Simulation summary

PBEsol predicts that Ag substituting for Pt in Fe6CoPt [Pmmm] (1 in 4) has a substitutional energy of 1.50 eV.